Computed values

Within DFT (PBEsol), V_Y⁰ in YSc2In3N6 (P4/mmm) (48-atom supercell, elemental reference states) (remark: doubtful) is found to have an E_form of 9.09 eV. SrV3O7 (Pmmn) was studied in MGGAC, where its largest local magnetic moment (spin contribution) equals 1.039 Bohr magnetons. Ta3TiC4 (R-3m) was studied in optPBE-vdW, where its theoretical electronic band gap equals 0.00 eV. a MnAuAg(100) slab (I4mm) (8.3 Å slab) was studied in WC, where its density of states within about 0.2 eV of the Fermi energy equals 0.455 states/eV per atom, its near-EF spin polarization equals -35.26 % and its largest local magnetic moment (spin contribution) equals 4.023 Bohr magnetons. Sb_As (site 2 of 3) in Ga5Al2PAs6 (I-4m2) (1 in every 12 substituted) was studied in DFT (PBEsol), where its substitution energy equals 0.61 eV. In2Ga3P4As (Cm) was studied in DFT (PBEsol), where its polycrystalline longitudinal sound velocity equals 5.231 km s⁻¹, its transverse wave speed cT in a polycrystalline solid equals 2.960 km s⁻¹ and its ΘD (elastic) equals 346.7 K. a CsRbTe3(110) slab (Cmc21) (20.5 Å slab) was studied in HSE06 hybrid DFT, where its theoretical electronic band gap equals 1.45 eV. Within TM, Si_As in Sc4AsSe3 (I4/mmm) (1 in every 4 substituted) is found to have a density of states within about 0.4 eV of the Fermi energy of 0.474 states/eV per atom.